Computed values

Crystal & Symmetry & Case & Theory & Remark & Surface energy [J/m²] \\
\hline
BaGa$_{12}$O$_{19}$ & P6$_{3}$mc, no. 186 & (0001)-oriented surface & r²SCAN & may be polar & 1.23 \\
NiV$_{11}$O$_{18}$ & P1, no. 1 & (10$\bar{2}$)-oriented surface & r²SCAN & - & 1.38 \\
Pd$_{5}$Au$_{4}$In & Cmmm, no. 65 & (151)-oriented surface & r²SCAN & - & 1.18 \\
Na$_{3}$NbS$_{4}$ & P$\bar{4}$2$_{1}$c, no. 114 & (110)-oriented surface & r2SCAN+rVV10 & - & 0.38 \\
Au$_{5}$Zn & C2/m, no. 12 & (001)-oriented surface & DFT-LDA & - & 1.06 \\
LaCu$_{3}$S$_{3}$ & R$\bar{3}$c, no. 167 & (10$\bar{1}$4)-oriented surface & r2SCAN+rVV10 & - & 0.59 \\
TlAgMgCdSe$_{4}$ & P222$_{1}$, no. 17 & (120)-oriented surface & r²SCAN & - & 0.36 \\
NbZn$_{2}$Al & P4/mmm, no. 123 & (112)-oriented surface & r²SCAN & - & 2.05 \\
AgInGa14O24 & P1 & (110) surface & r²SCAN & - & 0.56 \\
DyMg & Pm-3m & (210) surface & r²SCAN & - & 1.10 \\
NiGaSi & F$\bar{4}$3m, no. 216 & (210)-oriented surface, spin polarization neglected & r²SCAN & - & 1.56 \\
K$_{2}$Sn$_{2}$S$_{5}$ & C2/c, no. 15 & (110)-oriented surface & r²SCAN & - & 0.19 \\